Calculated properties

When an O atom (of a hydroxyl; neighbours Ga at 1.88 Å (which has 4 O), Zn at 2.09 Å (5 O), Zn at 2.25 Å (5 O); H at 0.974 Å; 0.97 Å from the defect) at interstitial H (charge +1; as a hydroxyl; nearest metals Ga at 2.4 Å, Zn at 2.5 Å, Zn at 2.7 Å, Zn at 2.8 Å and Ga at 3.0 Å) in amorphous InGaZnO4 is calculated with r²SCAN ΔSCF (remark: a learned potential made the glass; without the cell's charged background, about 0.2 eV higher per unit of positive charge), the core-level O 1s binding-energy shift (relative to its element's mean in the defect-free film) is 1.91 eV.
When the etch step (*N)2Si(OH)2 + H2O(g) → (*N)Si(OH)3 + *NH (H2O breaking the Si-N back bond, with a neighbouring group of the surface as the proton's relay; once the site has reacted with 1 H2O; the site also has a dative bond to *NH2) on β-Si3N4(0001) with 6.0 NH2 and 6.0 NH per nm² (1.50 nm² cell) is calculated with r²SCAN+rVV10, the highest occupied level of the slab (before the step, relative to vacuum) is -4.41 eV and the lowest unoccupied level of the slab (before the step, relative to vacuum) is -0.59 eV.
When NEt3 adsorbed on amorphous SiO2 with 4.1 OH per nm² (coverage 0.69 per nm², reacted: C6H16N (with H from the surface, unbound)) is calculated with r²SCAN+rVV10 (remark: this method missed its lab check; one small patch, and a learned potential made the glass; the surface is metastable, as it has a lower form; other products may be lower), the reactive adsorption energy from the gas (negative if exothermic) is -1.52 eV.
When the reaction C6H5* + H2 → C6H6 + H* at a full inhibitor layer of benzenethiol (bound by PhSH → C6H5* + S* + ½ H2; 2.0 per nm²) on bare Mo(110) (1.54 nm² cell, gas at 10 Pa) is calculated with transition-state theory on optB88-vdW//r²SCAN+rVV10 (remark: r2SCAN+rVV10 missed its lab check on layers' densities and losses), the Arrhenius activation energy of desorption of the gaseous product (250 °C) is 2.01 eV and the log10 of the rate constant of desorption of the gaseous product in s⁻¹ (250 °C) is -2.0.
We ran rev-vdW-DF2//r²SCAN+rVV10 on pyridine adsorbed on bare Si0.5Ge0.5(100), with buckled dimers (p(2×2)) (coverage 0.82 per nm², intact) (remark: the same calculation in r2SCAN+rVV10 missed its lab check; one random arrangement of the alloy) and found that its adsorption energy (negative if bound) is -1.71 eV.
We ran r²SCAN+rVV10 on the reaction MoCl5 → MoCl4* + Cl* at a full inhibitor layer of trimethoxy(propyl)silane (bound by Si(nPr)(OMe)3 → SiC6H15O3* + ½ H2; 1.9 per nm²) on Ru (0001), bare (1.57 nm² supercell) (remark: an unconfirmed saddle; the inhibitors move aside, over an unknown barrier) and found that its reacting Mo-Cl distance at the transition state is 2.88 Å and its reacting Cl-Ru distance at the transition state is 2.45 Å.
We ran r2SCAN on H_O (one H on an O site) in amorphous In-Ga-Zn oxide with In:Ga:Zn = 1:3:2 (charge +1, with H bonded to Zn at 1.67 Å, Ga at 2.01 Å, In at 2.12 Å, and 2.46 Å from the nearest O) (remark: a learned potential made the glass; this method's wavenumbers just missed their lab check) and found that its highest harmonic wavenumber of H is 1351 cm-1 and its Bader charge of H is -0.47 e.
When an Al–Ni defect pair (Al_Si–Ni_i) in Si (charge 0, spin 1/2, about Cs symmetry, nucleus: Si with 4 Si at 2.34 to 2.45 Å and 1 Ni at 2.38 Å, 2.38 Å from the atom with the most spin, mean of 2 alike) is calculated with r²SCAN on HSE06 geometries, the net spin on the atom (in its Voronoi cell) is 0.002 electrons.
We ran DD-r²SCAN + one-dimensional multiphonon theory with HSE06 coupling on a substitutional Ti impurity at the Hf site (Ti_Hf) in HfO2 in Pca21 (M_tot = 1 μ_B at q = -1, M_tot = 2 μ_B at q = -2) (remark: such values missed their lab check badly, and real capture can be far faster) and found that its direct multiphonon capture cross-section at 300 K (electron capture at charge -1) is 1.8e-17 cm².
When the etch step *AlCl + HCl(g) → *AlCl-Cl + H (on 1 O) (HCl splitting its H-Cl bond; once the site has reacted with 1 HCl) on clean (0001) facet of α-Al2O3 (1.37 nm² surface cell) is calculated with rev-vdW-DF2//r²SCAN+rVV10 (remark: not checked against measurements; a barrierless path may exist), the activation barrier (from the adsorbed state) is 0.79 eV, the transition-state energy (relative to the separated reactants) is -0.03 eV and the reverse barrier is 0.23 eV.
When a Ga atom (neighbours O at 1.86, 1.87, 1.88 and 1.89 Å; nearest metal Ga at 3.12 Å; 2.38 Å from the defect) at interstitial H (charge 0; as unbonded H; nearest metals Ga at 2.4 Å, Ga at 2.7 Å, Ga at 2.8 Å, Ga at 2.9 Å and Ga at 3.0 Å) in amorphous Ga2O3 is calculated with LAK on r²SCAN geometries (remark: a learned potential made the glass; this form is never the stable one in HSE06), the net s spin on the atom (in its PAW sphere) is -0.003 electrons, the net p spin on the atom (in its PAW sphere) is -0.003 electrons and the net d spin on the atom (in its PAW sphere) is 0.003 electrons.
When the aqueous reaction Si(OH)3(CH3) + HF → SiF(OH)2(CH3) + H2O (undissociated molecules at 1 mol/L in pure water, no explicit solvent) is calculated with ωB97M-V/C-PCM//B3LYP-D4 (remark: checked against only a few measurements), the Gibbs energy of reaction at 25 °C is -36.9 kJ/mol.